Br2Cl6Ir (#15) by r²SCAN+rVV10 -> distance to the convex hull 54 meV per atom, cohesive energy (E_coh) 2.42 eV atom⁻¹, density 3.95 g/cm³, SOC-corrected formation energy -0.382 eV atom⁻¹
O6PtSr2Ti (#87) by HSE06 -> calculated smallest valence-to-conduction band separation at the same k-point 2.60 eV, calculated band gap with SOC 2.48 eV, calculated direct gap Eg,dir with spin-orbit coupling included 2.52 eV
CoMg14Ni (#38) by r²SCAN -> EFG tensor eigenvalue Vzz for Co 1.51 ×10²¹ V/m², asymmetry parameter of the electric field gradient at Co 0.41, magnitude of CQ(Co) 15.3 MHz, highest ν_NQR(Co) 3.22 MHz, EFG tensor eigenvalue Vzz for Ni -0.73 ×10²¹ V/m², asymmetry parameter of the electric field gradient at Ni 0.28
C14H10Br2CuN4 (#14) by r²SCAN+rVV10 shifted to the HSE06 gap -> n∞ 1.95, optical dielectric constant 3.80, optical constant n at 589 nm 2.03, zero-frequency electronic birefringence Δn(0) 0.320, birefringence Δn at 589 nm 0.359, νd 13
SrPd4BiAs2 (P4/mmm) by r²SCAN -> absorption cross section per unit volume of a small sphere in water from 400 to 700 nm 23 μm²/μm³, absorption cross section per unit volume of a small sphere in water from 700 to 1350 nm 8.7 μm²/μm³
Pb2RuF8 (C2/m) by r²SCAN shifted to the HSE06 gap -> n∞ 1.73, optical dielectric constant 2.99, optical constant n at 589 nm 1.76, zero-frequency electronic birefringence Δn(0) 0.053, birefringence Δn at 589 nm 0.061, lowest photon energy with direct absorption coefficient α_dir ≥ 1 μm⁻¹ 3.94 eV
F3Mn (#221) by r²SCAN+U -> real part of the dielectric constant at a wavelength of 633 nm -3.2, ε2 at 633 nm 2.2
C14H10N4O4 (P-1) by r²SCAN+rVV10 -> average partial charge on carbon by Bader partitioning 0.55 e, average partial charge on hydrogen by Bader partitioning 0.24 e, average partial charge on oxygen by Bader partitioning -1.23 e, average partial charge on nitrogen by Bader partitioning -1.30 e
Ag2BiMg (#123) by r²SCAN -> bare conduction-electron plasma energy Ep 5.35 eV, smallest principal value of unscreened ħω_p 3.93 eV, position of the lowest plasmon resonance 10.54 eV, plasmonic figure of merit −ε′/ε″ at 633 nm 0.17, solar absorptance at zero transmittance 35 %, T_lum (film thickness 10 nm) 12 %
Ba3Pd8Pt (R-3m) by r²SCAN -> Drude plasma frequency 2.37 eV, Fermi-surface rms average of vF 2.25 ×10⁵ m/s, λ × ρ0 24.2 ×10⁻¹⁶ Ω m², lowest plasma frequency ωp 1.69 eV, highest plasma frequency ωp in any direction 2.65 eV, product of bulk resistivity and mean free path (ρ0λ) along the optimal axis 18.8 ×10⁻¹⁶ Ω m²
B2LaRu (#63) by r²SCAN -> enthalpy of formation -0.46 eV atom⁻¹
GaRh2Sn (#123) by r²SCAN -> electronic density of states at the Fermi level N(EF) 0.35 per eV per atom
C5H2N4 (Pca21) by r²SCAN+rVV10 -> average partial charge on carbon by Bader partitioning 0.80 e, average partial charge on hydrogen by Bader partitioning 0.53 e, average partial charge on nitrogen by Bader partitioning -1.27 e
α-(UO2)2(C2O4)(OH)2·2H2O by HSE06 -> calculated smallest valence-to-conduction band separation at the same k-point 4.28 eV, calculated band gap with SOC 4.06 eV, calculated direct gap Eg,dir with spin-orbit coupling included 4.09 eV
Bi3Sc4 (#220) by r²SCAN+rVV10 -> average partial charge on scandium by Bader partitioning 1.35 e, average partial charge on bismuth by Bader partitioning -1.80 e
Y4Ag2In5 (P2/m) by r²SCAN -> average partial charge on yttrium by Bader partitioning 1.56 e, average partial charge on silver by Bader partitioning -1.13 e, average partial charge on indium by Bader partitioning -0.80 e
Rb2MnTiS4 (Fddd) by r²SCAN+rVV10 -> EFG tensor eigenvalue Vzz for S 2.12 ×10²¹ V/m², asymmetry parameter of the electric field gradient at S 0.01, magnitude of CQ(S) 3.56 MHz, highest ν_NQR(S) 1.78 MHz
EuMnFeCmO6 (F-43m) by r²SCAN+U -> Mn–O nearest-neighbor distance 1.88 Å, Fe–O nearest-neighbor distance 1.96 Å, closest curium–oxygen separation 2.71 Å, Eu–O nearest-neighbor distance 2.71 Å
BiBrCl2 (Cm) by r²SCAN+rVV10 -> CBM effective mass 0.93 mₑ
Y2ScIn3Se6 (C2/m) by r²SCAN+rVV10 -> average partial charge on yttrium by Bader partitioning 1.93 e, average partial charge on scandium by Bader partitioning 1.79 e, average partial charge on indium by Bader partitioning 0.65 e, average partial charge on selenium by Bader partitioning -1.27 e
Ag8Ca3Zn (#160) by r²SCAN -> electronic density of states at the Fermi level N(EF) 0.45 per eV per atom
C12H12N2O5SZn (#2) by r²SCAN+rVV10 -> CBM effective mass 9.70 mₑ
Ga2MgYZn2 (#164) by r²SCAN -> average partial charge on yttrium by Bader partitioning 1.59 e, average partial charge on magnesium by Bader partitioning 1.58 e, average partial charge on zinc by Bader partitioning -0.63 e, average partial charge on gallium by Bader partitioning -0.95 e
NpO5Pb2 (#71) by r²SCAN shifted to the HSE06 gap -> index of refraction along a at a wavelength of 589 nm 2.39, nb(589 nm) 2.38, c-axis refractive index at 589 nm 2.53